the Bethe-Salpeter equation for an X-ray absorption spectrum (on r²SCAN's bands) predicts that tetragonal NdSeF (space group P4/nmm, No. 129) has a BSE absorption cross-section at the first F K-edge peak of 1.88 Mb.
r²SCAN+rVV10 predicts that the (001) surface of BiGaO3 (space group Pcca) has a surface formation energy of 0.8 J m-2.
r²SCAN gives the monoclinic Zr2NbC(11-2) surface (space group C2/m, No. 12) a surface formation energy of 1.4 J m-2.
HSE06 predicts that orthorhombic Cu2SiS3 (space group Cmc21, No. 36) has a calculated Eg of 2.4 eV. In the lab, Cu2SiS3 (phase not stated) shows a band gap of 2.56 eV.
r²SCAN predicts that Ba3Lu2O6 (space group I4/mmm) has a G of 42 GPa and a modulus of elasticity of 111 GPa.
HSE06 gives CaGa2O4 (space group P21/c) a magnetic moment per atom of 0.0 μB per atom.
r²SCAN+rVV10, from the Fermi surface predicts that orthorhombic Nb8Fe (space group Fmmm, No. 69) has a mean intraband plasma frequency of 4.03 eV.
r²SCAN+rVV10 gives the tetragonal Mg2CdZnS4(110) surface (space group I-42m, No. 121) a surface formation energy of 0.7 J m-2.
r²SCAN, from the Fermi surface gives hexagonal Re2N (space group P63/mmc, No. 194) a mean intraband plasma frequency of 5.42 eV.
r²SCAN+rVV10 gives hexagonal Ba3V2O3S4 (space group P63, No. 173) a G of 21 GPa and a modulus of elasticity of 56 GPa.
r²SCAN, from the optical spectrum gives tetragonal Tm3Sb (space group P42/n, No. 86) a Drude plasma frequency of 1.46 eV.
phonons alone in r²SCAN, at 300 K gives cubic ZrNbRh6 (space group Fm-3m, No. 225) (spin-orbit: if heavy) a ρph(300 K) from r2SCAN with any SOC correction of 9.50 μΩ cm and an electron λ_mfp (300 K, r2SCAN, any SOC correction applied) of 10.7 nm.